La3Au3Sb4 (I-43d) | a learned potential, at 300 K with vibrations, on a structure that the potential relaxed and DFT didn't | volume at 300 K with vibrations by a learned potential 25.84 Å³ per atom
Mn4SeS3 (P4/mmm) | r2SCAN+rVV10 | density-of-states mass of the electrons 3.45 mₑ | electron mass in the lightest direction 1.51 mₑ | electron mass in the heaviest direction 1.66 mₑ | electrons' distance to the next band at their edge 0.01 eV | density-of-states mass of the holes 0.53 mₑ | hole mass in the lightest direction 0.28 mₑ